First-principles data

Magnesium substituting for aluminum (Mg_{Al}) in alpha-Al2O3 (Q = +1, S = 1, ~C1) was studied in DFT-HSE06, where its integrated spin density summed over all Al sites equals -0.04 electrons, its integrated spin density summed over all Mg sites equals 0.01 electrons and its integrated spin density summed over all O sites equals 2.04 electrons.